formula; case; theory; remark; core-level Hf 4f7/2 binding energy (from the vacuum level of the adsorbate-free surface, calibrated to one measured line) [eV]
bare monoclinic HfO2(-111); "surface Hf atom (bonded to 6 O, and to F of the adsorbate; 1.6 Å below the adsorbate-free surface's top heavy atom; one of 3 alike) beside the adsorbed product of the step WF5* → WF4* + F* (earlier: WF6 dissociates at its bond to F), coverage 0.76 per nm²"; r2SCAN ΔSCF on r2SCAN+rVV10 geometries; "its lab check passed, but had no case like this; its calibration, in a metal, may not carry over; the product may have lower forms; less sure for a transition metal in a compound"; 21.80